Computed values

With transition-state theory on HSE06-D3(BJ)//r²SCAN+rVV10, we obtain for the reaction Hf(NMe2)4 → HfC6H18N3* + C2H6N(H)* (in which the surface's O-H bond parts, with what it took from the surface in brackets; Hf(NMe2)4 = tetrakis(dimethylamido)hafnium) on hydroxylated monoclinic HfO2(-111) slab with a terminal OH density of 2.3 nm⁻² and a bridging OH density of 2.3 nm⁻² (1.31 nm² cell, gas at 10 Pa) (remark: r2SCAN+rVV10 missed its lab check on sticking probabilities; with estimated vibrations) a decadic logarithm of the rate coefficient in s⁻¹ for reaction out of the adsorbed state at 250 °C of 2.4.
Calculations on the reaction [C2H3O2]* + Ta(NMe2)5 → NMe2* + [C2H3O2]Ta(NMe2)4 (Ta(NMe2)5 = pentakis(dimethylamido)tantalum) at a full inhibitor layer of acetic acid (bound by AcOH + OH* → C2H3O2* + H2O; 3.4 per nm²) on a-SiO2 with a surface OH coverage of 4.1 per nm² (1.45 nm² cell, gas at 10 Pa) with transition-state theory on rev-vdW-DF2//r²SCAN+rVV10 (remark: not checked against measurements; from a constrained structure, not a true saddle; one patch of a glass that a learned potential made; the slab has a lower form; with estimated vibrations) yield a decadic logarithm of the rate coefficient in s⁻¹ for reaction out of the adsorbed state at 250 °C of -8.9.